Calculated properties

1. (100) germanium substrate, originally bare with buckled dimers in a p(2×2) pattern, that has taken up 12.5 × 10¹⁴ Cl atoms cm⁻², recoil ejection of GeCl2 from the surface, T = 0 K, supercell area 1.28 nm², one trajectory following a 3.313 eV outward normal recoil of the whole GeCl2 species, with its Ge atom 1.46 Å deeper than the topmost atom and 2 Ge–Ge bonds to the surface: r2SCAN molecular dynamics GeCl2 restoring force (t = 386.46 fs) 0.11 eV/Å, GeCl2 restoring force (t = 493.64 fs) 0.06 eV/Å, GeCl2 restoring force (t = 605.27 fs) 0.04 eV/Å